DFT results

amorphous HfO$_2$ with 6.7 OH/nm², HfCl4 adsorbed on a full inhibitor layer of benzoic acid (bound by PhCOOH + OH* → C7H5O2* + H2O; 5.0 per nm²), less one molecule per cell,, slab cell with a surface area of 1.19 nm²
functional: rev-vdW-DF2//r2SCAN+rVV10
remark: not checked against measurements; one patch of a glass that a learned potential made
molecular E$_{ads}$, negative for exothermic adsorption: -0.41 eV